DFT results

When Co3U in C2/m is calculated with rVV10, the density of states within about 0.4 eV of the Fermi energy is 1.627 states/eV per atom.
When MoRh11Ti4 in Ama2 (far configuration) is calculated with r2SCAN, the density of states within about 0.4 eV of the Fermi energy is 0.803 states/eV per atom and the pair association energy (negative favors association) is 0.242 eV.
We ran r2SCAN on Al-site Cu in FeSi-type AlPd (1/16 substitution) and found that its density of states within about 0.4 eV of the Fermi energy is 0.322 states/eV per atom.
When Na substituting for Nb in A15 Nb3Sn in Pm-3n (1 in 24) is calculated with r2SCAN, the density of states within about 0.4 eV of the Fermi energy is 0.934 states/eV per atom.